First-principles data

r2SCAN with HSE06 band edges gives Ru incorporated on the Sc sublattice in cubic O3Sc2 (Ia-3) (substitutional site 8a, coordination number 6 with O ligands, mean bond length at the site 2.12 Å) (remark: not converged with the cell's size; less sure for a partly filled d or f shell; a charge may not be stable; the carriers may be the host's own; the host's gap may be too narrow) a (+3/+2) thermodynamic transition level above the valence band edge of 0.17 eV and a (+3/+2) thermodynamic transition level below the conduction band edge of 5.52 eV.

HSE06 gives Ta on Ga's site in zinc-blende GaP (F-43m) (net spin 1 μB at charge +1 and 2 μB at charge 0) a (+1/0) thermodynamic transition level above the valence band edge of 0.81 eV and a (+1/0) thermodynamic transition level below the conduction band edge of 1.45 eV.

r2SCAN with HSE06 band edges predicts that Ba incorporated on the Al sublattice in ordered In0.25Al0.75P (P-43m) (ordered phase of the alloy) (remark: a charge may not be stable; the host's gap may be too narrow; this method missed its lab check) has a (+2/+1) thermodynamic transition level above the valence band edge of 0.32 eV and a (+2/+1) thermodynamic transition level below the conduction band edge of 2.09 eV.

HSE06 gives Gd incorporated on the Ti sublattice in anatase (O2Ti) (remark: the host's gap is unsure; not checked against measurements; 4f levels left out) a (+2/+1) thermodynamic transition level above the valence band edge of 0.89 eV, a (+2/+1) thermodynamic transition level below the conduction band edge of 2.79 eV, a (+1/-1) thermodynamic transition level above the valence band edge of 1.18 eV and a (+1/-1) thermodynamic transition level below the conduction band edge of 2.50 eV.